Computed values

Pb$_{3}$HgS$_{4}$ [No. 123]; PET-OMAD-S (machine-learned potential); formation energy -0.41 eV atom⁻¹
SnGe$_{11}$Si$_{2}$ [No. 160]; DFT (r2SCAN); formation energy 0.04 eV atom⁻¹
BaAu$_{3}$Ga [No. 107]; PBEsol+D3(BJ); theoretical energy band gap 0.00 eV
SrAuGe$_{3}$ [No. 107]; PET-OMAD-S (machine-learned potential); formation energy -0.47 eV atom⁻¹
Al7As4Sb3 [R3]; DFT (LDA); volume 25.1 Å3/atom
CuCoCl3I [P1]; optB88-vdW; electronic density of states near the Fermi level (within about 0.2 eV) 0.867 states/eV per atom; spin polarization near the Fermi level -49.12 %; maximum local spin moment 2.439 μB
Ti4NiGaN2 [P-6m2], -1.5% uniaxial strain along [1-100]; DFT (r2SCAN); a-axis lattice constant 2.943 Å; unit-cell edge length c 12.99 Å; mass per unit volume 5.870 g cm⁻³; avg. NN distance r$_{NN}$ 2.213 Å; minimum first-shell coordination distance d$_{min}$ of Ga 2.763 Å; maximum first-shell bond length around gallium 2.989 Å
CoNiGeSi [No. 6]; MACE-MPA-0 (machine-learned potential); lowest zone-centre optic mode frequency (negative when imaginary) 125.2 1/cm
Hf$_{2}$ZrNi$_{4}$As$_{4}$ [No. 121]; DFT (LDA); theoretical energy band gap 0.56 eV
ordered BaIn$_{1.5}$Ga$_{0.5}$O$_{4}$ [No. 143]; DFT-PBEsol; formation energy -1.88 eV atom⁻¹
beta-oxygen, at 1.5 GPa; DFT (LDA); magnetization M 1.00 Bohr magnetons per atom
HfSnPtS6 [P3m1]; r2SCAN+D3(BJ); orientationally averaged effective hole mass (harmonic average) 1.340 m0
C$_{3}$H$_{3}$IN$_{2}$O$_{3}$ [No. 11]; r2SCAN+D3(BJ); mass per unit volume 2.588 g cm⁻³; avg. NN distance r$_{NN}$ 1.288 Å; a-axis lattice constant 6.963 Å; unit-cell edge length c 7.192 Å; conventional unit cell angle β 107.5 deg; first-shell ⟨d⟩ at the I site 2.053 Å
ordered La$_{2}$Ru$_{2}$Al$_{0.5}$Ga$_{0.5}$ [No. 5], +2.4% biaxial strain in the (100) plane; hybrid DFT (HSE06); volume 22.5 Å3/atom
NiMo [No. 221]; DFT-PBEsol; electronic density of states near the Fermi level (within about 0.2 eV) 1.563 states/eV per atom; ⟨v$_{F}$⟩ 3.342 10⁵ m/s
TiRuSi [No. 62]; BEEF-vdW; formation energy -0.79 eV atom⁻¹